compound & symmetry & system & theory & result \\
\hline
RbLiZnO2 & I-4m2 & - & LDA & formation energy per atom -1.8 eV per atom \\
GeSi4C & Imm2 & - & PBEsol & electronic DOS in a window of about ±0.2 eV centered on the Fermi energy 0.055 states/eV per atom \\
BaSrNF & R3m & - & PBEsol & CBM effective mass 0.34 m_e \\
Hf2Ti4CN3 & C2 & - & r2SCAN & formation energy per atom -1.5 eV per atom \\
HgMoO4 & C2/c & - & r²SCAN+D3(BJ)-ATM & formation energy per atom -1.6 eV per atom \\
ordered Sn0.4Ge0.6Se0.2Te0.8 & R3m & - & HSE06 & calculated smallest valence-to-conduction band gap at the same k-point 0.739 eV \\
Ti3Ir2Pt & P4/mmm & (001) in-plane biaxial strain of -1.2% & mBEEF & electronic DOS in a window of about ±0.2 eV centered on the Fermi energy 0.866 states/eV per atom; E(ε) − E(0) 7.555 meV/atom; ⟨σ∥⟩ (tension positive) -5.740 GPa \\
MgRuCoSi & F-43m & - & SCAN & formation energy per atom -0.4 eV per atom \\